Simulation summary

Sc₄V₂O₉ (No. 165)
functional: r2SCAN meta-GGA
E_form: -3.4 eV/atom

Lu2WO6 (P212121)
functional: r2SCAN meta-GGA
E_form: -3.3 eV/atom

GeO₂ (No. 43)
functional: r2SCAN+rVV10
E_form: -1.7 eV/atom
experimental value: GeO2 (phase not stated): formation enthalpy = -551 kJ/mol, or -1.9 eV/atom (298 K)

Ag₂SO₄ (No. 227)
functional: r2SCAN meta-GGA
E_form: -0.9 eV/atom
experimental value: Ag2SO4 (II, Fddd): formation enthalpy = -170.5 kcal/mol (298 K)

Ti₃Os₂Zn (No. 164)
functional: r2SCAN meta-GGA
E_form: -0.6 eV/atom

CuMnCl3 (C2/m)
functional: r2SCAN+U+rVV10
E_form: -1.2 eV/atom

ThZr₄ (No. 87)
functional: r2SCAN meta-GGA
E_form: 0.1 eV/atom

ordered In₀.₅Ga₁.₅O₃ (No. 2)
functional: r2SCAN+rVV10
E_form: -2.1 eV/atom